formula & symmetry & case & theory & remark & result \\
\hline
wurtzite BP & #186 & substitutional O on the P site & DD-RSH-CAM & - & transition level ε(0/−) measured from the VBM 1.55 eV; transition level ε(0/−) measured down from the CBM 0.19 eV \\
InGaAs2 & I-42d & Ni on Ga's site & HSE & - & transition level ε(0/−) measured from the VBM 0.24 eV; transition level ε(0/−) measured down from the CBM 0.62 eV \\
rhombohedral zinc indium gallium oxide ZnInGaO$_{4}$ & #160 & substitutional Pt on the Zn site & r2SCAN with HSE06 band edges & - & transition level ε(2+/+) measured from the VBM 1.42 eV; transition level ε(2+/+) measured down from the CBM 1.59 eV; transition level ε(+/0) measured from the VBM 2.24 eV; transition level ε(+/0) measured down from the CBM 0.76 eV \\
monoclinic BaV$_{2}$TeO$_{8}$ & #14 & substitutional Mo on the vanadium site, 4e (0.49, 0.16, 0.41) & r2SCAN with HSE06 band edges & - & transition level ε(+/0) measured from the VBM 2.65 eV; transition level ε(+/0) measured down from the CBM 1.23 eV \\
anti-Ruddlesden-Popper Ca$_{4}$Sb$_{2}$O & #139 & native O interstitial & DD-RSH-CAM & further charges may be stable & transition level ε(0/2−) measured from the VBM 0.99 eV; transition level ε(0/2−) measured down from the CBM 0.74 eV \\
luzonite-type InGa$_{3}$As$_{4}$ & - & vacant In site & HSE & - & transition level ε(3+/+) measured from the VBM 0.36 eV; transition level ε(3+/+) measured down from the CBM 0.64 eV; transition level ε(2−/3−) measured from the VBM 0.64 eV; transition level ε(2−/3−) measured down from the CBM 0.35 eV \\
C-type Sc$_{2}$O$_{3}$ & - & interstitial Fe atom & HSE & further charges may be stable; this method failed its lab check on such levels & transition level ε(4+/3+) measured from the VBM 0.26 eV; transition level ε(3+/2+) measured from the VBM 1.50 eV; transition level ε(2+/+) measured from the VBM 3.01 eV; transition level ε(2+/+) measured down from the CBM 2.70 eV \\
Li2GeO3 & Cmc21 & Li on Ge's site & r2SCAN with HSE06 band edges & - & transition level ε(0/−) measured from the VBM 2.99 eV; transition level ε(0/−) measured down from the CBM 2.68 eV; transition level ε(−/2−) measured from the VBM 4.09 eV; transition level ε(−/2−) measured down from the CBM 1.58 eV; transition level ε(2−/3−) measured from the VBM 4.97 eV; transition level ε(2−/3−) measured down from the CBM 0.70 eV \\
monoclinic copper gold selenide CuAuSe$_{4}$ & #11 & substitutional Sb on the Se site, crystallographic site 4f, (x, y, z) = (0.1, 0.5, 0.31) & HSE & - & transition level ε(0/−) measured from the VBM 0.32 eV; transition level ε(0/−) measured down from the CBM 0.16 eV \\
α-V$_{2}$O$_{5}$ & - & substitutional Si on the vanadium site & r2SCAN+rVV10 with HSE06 band edges & - & transition level ε(2+/+) measured from the VBM 1.24 eV; transition level ε(2+/+) measured down from the CBM 2.03 eV; transition level ε(+/0) measured from the VBM 1.59 eV; transition level ε(+/0) measured down from the CBM 1.67 eV \\
rhombohedral CdIn$_{4}$As$_{4}$S & #160 & vacant As site, Wyckoff position 3a (0, 0, 0.95) & HSE & - & transition level ε(+/0) measured from the VBM 0.47 eV; transition level ε(+/0) measured down from the CBM 0.00 eV \\
Wadsley–Roth Nb$_{9}$O$_{21}$(PO$_{4}$) & #82 & vacant Nb site, Wyckoff position 8g (0.11, 0.67, -0.0) & r2SCAN with HSE06 band edges & By its imaginary polar vibration the perfect crystal would distort at 0 K, and these numbers are for the undistorted form & transition level ε(+/0) measured from the VBM 1.08 eV \\
rhombohedral perovskite LaAlO$_{3}$ & - & substitutional Sr on the La site adjacent to substitutional Sr on the La site & PBE0 & the host may rearrange around Sr_La–Sr_La(+2); the host may rearrange around Sr_La–Sr_La(+1) & transition level ε(2+/+) measured from the VBM 0.37 eV \\
double perovskite Sr$_{2}$YSbO$_{6}$ & - & substitutional Mn on the Sb site & r2SCAN with HSE06 band edges & - & transition level ε(2+/+) measured from the VBM 0.03 eV; transition level ε(2+/+) measured down from the CBM 5.74 eV; transition level ε(+/0) measured from the VBM 0.94 eV; transition level ε(+/0) measured down from the CBM 4.83 eV \\
amorphous Si2N2O & - & F on N's site, mean over sites & HSE & this method failed its lab check in oxides; a learned potential made the glass & transition level ε(2+/+) measured from the VBM 2.04 eV; transition level ε(2+/+) measured down from the CBM 2.64 eV \\
K2NiF4-type Sr$_{2}$HfO$_{4}$ & - & substitutional Al on the Hf site & r2SCAN with HSE06 band edges & further charges may be stable; The perfect crystal gains by a distortion that a defect or a carrier set off in another calculation, so it is probably unstable at 0 K, and these numbers are for the undistorted form & transition level ε(0/−) measured from the VBM 1.19 eV; transition level ε(0/−) measured down from the CBM 4.08 eV \\
LiNbO3-type MgSnO$_{3}$ & - & vacant Mg site & HSE & further charges may be stable & transition level ε(0/−) measured from the VBM 1.55 eV; transition level ε(0/−) measured down from the CBM 2.60 eV \\
tetragonal magnesium indium tin arsenide MgIn$_{2}$SnAs$_{4}$ & #121 & vacant Mg site & DD-RSH-CAM & further charges may be stable & transition level ε(2+/2−) measured from the VBM 0.46 eV; transition level ε(2+/2−) measured down from the CBM 0.58 eV \\
orthorhombic magnesium mercury sulfide MgHg$_{2}$S$_{3}$ & #44 & native Hg interstitial & r2SCAN+rVV10 with HSE06 band edges & further charges may be stable & transition level ε(+/0) measured from the VBM 1.53 eV \\
rhombohedral B$_{6}$P & #166 & substitutional O on the P site & HSE & - & transition level ε(+/0) measured from the VBM 0.36 eV; transition level ε(+/0) measured down from the CBM 2.85 eV; transition level ε(0/−) measured from the VBM 2.17 eV; transition level ε(0/−) measured down from the CBM 1.05 eV \\
Rb2NaAl6F21 & C2 & V on Al's site, site 4c at 0.19 0.22 0.31 & r2SCAN with HSE06 band edges & By its imaginary polar vibration the perfect crystal would distort at 0 K, and these numbers are for the undistorted form & transition level ε(2+/+) measured from the VBM 1.45 eV; transition level ε(2+/+) measured down from the CBM 8.11 eV; transition level ε(+/0) measured from the VBM 3.84 eV; transition level ε(+/0) measured down from the CBM 5.72 eV; transition level ε(0/−) measured from the VBM 6.89 eV; transition level ε(0/−) measured down from the CBM 2.68 eV \\
monoclinic Ba$_{2}$GeO$_{4}$ & #14 & vacant Ba site, 4e (0.32, 0.66, 0.58) & r2SCAN with HSE06 band edges & - & transition level ε(2+/0) measured from the VBM 0.40 eV; transition level ε(2+/0) measured down from the CBM 5.42 eV \\
tetragonal silver magnesium aluminum selenide AgMg$_{2}$AlSe$_{4}$ & #121 & substitutional Cr on the Mg site & DD-RSH-CAM & - & transition level ε(+/0) measured from the VBM 0.40 eV; transition level ε(0/−) measured down from the CBM 0.45 eV \\
rhombohedral chromium tantalum oxide Cr$_{2}$Ta$_{2}$O$_{11}$ & #166 & vacant O site, 18h position, fractional coordinates 0.16, 0.84, 0.6 & r2SCAN+rVV10 with HSE06 band edges & further charges may be stable & transition level ε(2+/+) measured from the VBM 1.90 eV; transition level ε(2+/+) measured down from the CBM 1.27 eV \\
monoclinic RuPSe & #14 & substitutional Cl on the Se site & DD-RSH-CAM & - & transition level ε(+/0) measured from the VBM 0.13 eV; transition level ε(+/0) measured down from the CBM 0.49 eV; transition level ε(0/−) measured from the VBM 0.44 eV; transition level ε(0/−) measured down from the CBM 0.18 eV \\
Sc2GeSe4 & Fd-3m & As on Ge's site & HSE & further charges may be stable & transition level ε(+/−) measured from the VBM 0.37 eV; transition level ε(+/−) measured down from the CBM 0.87 eV \\
tetragonal ZrO$_{2}$ & - & substitutional Re on the Zr site & r2SCAN with HSE06 band edges & - & transition level ε(0/−) measured from the VBM 4.54 eV; transition level ε(0/−) measured down from the CBM 1.17 eV \\
orthorhombic yttrium bismuth oxide YBiO$_{3}$ & #62 & substitutional Fe on the Y site & r2SCAN with HSE06 band edges & further charges may be stable & transition level ε(+/0) measured from the VBM 0.67 eV \\
SrY2O4 & Cmcm & Mn on Y's site & r2SCAN with HSE06 band edges & further charges may be stable & transition level ε(2+/+) measured from the VBM 0.52 eV; transition level ε(2+/+) measured down from the CBM 4.18 eV; transition level ε(+/0) measured from the VBM 2.00 eV; transition level ε(+/0) measured down from the CBM 2.70 eV \\
ZrGeTe4 & Cmc21 & Zr vacancy & HSE & - & transition level ε(0/2−) measured from the VBM 0.50 eV; transition level ε(0/2−) measured down from the CBM 0.25 eV \\
cubic mercury rhodium selenide HgRh$_{2}$Se$_{4}$ & #227 & Hg on the Rh site & HSE & - & transition level ε(0/−) measured from the VBM 0.39 eV; transition level ε(0/−) measured down from the CBM 0.56 eV \\
Pb3SnTe4 & P4/mmm & Te vacancy, site 1d at 0.5 0.5 0.5 & HSE & further charges may be stable & transition level ε(2+/0) measured from the VBM 0.34 eV; transition level ε(2+/0) measured down from the CBM 0.31 eV \\